Simulation summary

orthorhombic Ag7Au2Sn3 in Amm2, substitutional Al impurity at the Sn site (next to 6 Ag and 6 Sn), 1 of 9 replaced by PBEsol -> ΔE_sub -0.32 eV
trigonal GaHgITe in P3m1 by r2SCAN+D3(BJ) -> calculated E_g 1.23 eV
tetragonal ordered Mg0.5Zn0.5Zr2(110) surface in P4/mmm, 6.6 Å thin film by HSE06 -> calculated E_g 0.00 eV
hexagonal LaRu(11-20) surface in P6_3/mmc, 4.9 Å thin film by PBEsol -> γ_surf 1.05 J/m^2
rhombohedral Al6CoNi in R3m, neutral Al antisite on the Ni site, 32 atoms per supercell by PBEsol -> DOS near E_F (about ±0.4 eV) 0.572 states/eV per atom, DOS spin polarization near E_F -16.48 %, total magnetization of the cell 3.505 μB, largest on-site spin moment 1.188 μB
stannite Ag2CdGeSe4 in I-42m by HISS+SOC -> calculated E_g 1.16 eV
tetragonal AsCu3S4, substitutional Bi impurity at the S site, 1 of 16 replaced by r2SCAN+SOC -> DOS near E_F (about ±0.4 eV) 0.266 states/eV per atom
rhombohedral B2CaNbO6 in R-3, neutral missing Ca atom, 40 atoms per supercell by r²SCAN -> avg. 1NN radial relaxation around the defect (+ outward, − inward) 0.170 angstrom, largest displacement of a host atom 0.174 angstrom
monoclinic AsGa2In4P5 in Pm, neutral missing In atom (site 2 of 4), 24 atoms per supercell by HSE06 (remark: doubtful) -> total magnetization of the cell 0.500 μB, largest on-site spin moment 0.073 μB
monoclinic Hf3S4Se4V in Pm, sheet, 1L by rVV10 -> ΔH_f -1.19 eV/atom
wurtzite-stannite Ag2HgSe4Sn, substitutional Fe impurity at the Ag site, 1 of 8 replaced by HSEsol -> total magnetization of the cell 4.999 μB, largest on-site spin moment 3.758 μB
monoclinic PdSe6Ta2 in C2/m, substitutional As impurity at the Se site (site 3 of 3), 1 of 30 replaced by r2SCAN+D3(BJ) -> DOS near E_F (about ±0.4 eV) 0.195 states/eV per atom
LaNbO4 in Cmc21, (010) surface, 14.6 Å film by r²SCAN -> γ_surf 0.76 J/m^2
Y2AuZn7 in C222, In substituting for Zn (site 2 of 5), 1 in 21 by PBEsol -> DOS near E_F (about ±0.4 eV) 0.515 states/eV per atom
monoclinic AlNi2P(010) surface in P2_1/c, 8.2 Å thin film by r2SCAN+rVV10 -> work function φ 4.77 eV
trigonal NbS8SnW2 in P3m1, neutral missing S atom (site 4 of 8), 36 atoms per supercell by HSE06 -> DOS near E_F (about ±0.4 eV) 0.081 states/eV per atom
tetragonal LaMgSi2(110) surface in I4_1/amd, 7.6 Å thin film by mBEEF (remark: doubtful: it includes the strain energy of another functional's geometry) -> γ_surf 0.98 J/m^2
Sc5HfZn6 in Cmmm, (010) surface, 7.0 Å film by WC -> calculated E_g 0.00 eV
rhombohedral La2NaO6Ta in R3, neutral missing La atom (site 1 of 2), 30 atoms per supercell by HSE06 (remark: doubtful: the cell, or its vacuum, may be too small for this result) -> calculated largest eigenvalue gap in the neighborhood of the Fermi level 2.869 eV, calculated energy separation between the highest filled and lowest empty states 2.398 eV, largest on-site spin moment 0.981 μB
Cd3ZnS2Te2 in Pm, neutral Zn vacancy, 32-atom cell, from the pure elements by MACE-MPA-0+D3(BJ) (machine-learned potential) -> formation enthalpy 1.96 eV
hexagonal Mo3S8Zr in P-6m2 by r²SCAN -> DOS near E_F (about ±0.4 eV) 0.133 states/eV per atom
orthorhombic Ag2AsS3(010) surface in Imm2, 17.1 Å thin film by LDA -> DOS near E_F (about ±0.2 eV) 0.394 states/eV per atom
triclinic C3Hf2Zr2 in P-1, substitutional O impurity at the C site (next to 3 Hf and 3 Zr), 1 of 12 replaced by r²SCAN -> unit-cell edge length a 3.306 angstrom, b lattice parameter 5.696 angstrom, unit-cell parameter c 5.714 angstrom, average nearest-neighbor distance at the 6-coordinate dopant site 2.340 angstrom, relative variation of the volume per atom -0.699 %
HfCoSi in Pnma, Pd substituting for Co, 1 in 8 by r²SCAN -> DOS near E_F (about ±0.4 eV) 0.640 states/eV per atom